DFT results

beta-Si3N4, Si_N center, charge 0, spin 1/2, on the N site with 3 Si at a mean 1.73 Å, about C3h symmetry, nucleus: N with 3 Si at 1.71 to 1.74 Å, 3.04 Å from the atom with the most spin, mean of 6 alike by HSE06 (remark: this charge is never the stable one) => ¹⁴N isotropic hyperfine coupling constant 5.05 MHz, ¹⁴N dipolar HFCC A_dip (A∥ = A_iso + 2A_dip) 0.78 MHz, quadrupolar coupling constant C_Q for nitrogen-14 -2.16 MHz, asymmetry parameter of the electric-field-gradient (EFG) tensor 0.33, net spin within the atom's Voronoi cell 0.016 electrons, s-projected spin magnetization within the atom's PAW sphere 0.002 electrons